r2SCAN run on Ga2Zn3Y2 in C2/m finished: shear modulus = 52.0 GPa, Young's modulus = 128 GPa, Poisson ratio = 0.24, density = 6.41 g/cm³, hydrostatic bulk modulus = 80.8 GPa, universal anisotropy index = 0.34